First-principles data

When CaMgS2 (space group P63mc) is calculated with r2SCANh, the formation enthalpy is -1.96 eV per atom.
When LaMnAl₃ (space group I-4m2) is calculated with DFT-r2SCAN, the formation enthalpy is -0.40 eV per atom.
We ran r2SCAN+rVV10 on LiOH (space group R3m) and found that its formation enthalpy is -1.61 eV per atom. Experiment gives LiOH (tetragonal, P4/nmm) a formation enthalpy of -484.9 kJ/mol (298 K).
We ran DFT-PBE on LuTaCS (space group R3m) and found that its formation enthalpy is -1.06 eV per atom.